DFT results

Formula & Functional & Remark & Refractive index at 1550 nm \\
\hline
non-crystalline Ge–As–Te–Se (24 at.% Ge, 31 at.% As, 8 at.% Te and 37 at.% Se) & r2SCAN with HSE06's shift & a learned potential made the glass & 3.299 \\
amorphous As43Se57 & r2SCAN with HSE06's shift & a learned potential made the glass & 2.896 \\